Crystal; System; Theory; Remark; Mean ICOHP for Cl-Zr pairs where the added Cl binds to 1 Zr [eV]; Average covalent bond order ICOBI between Cl and Zr for newly added Cl bonded to 1 Zr
clean ZrN(100) surface after uptake of 9.5 Cl atoms/nm²; 0.84 nm² supercell; r²SCAN+rVV10; from a provisional projection; -5.73; 1.03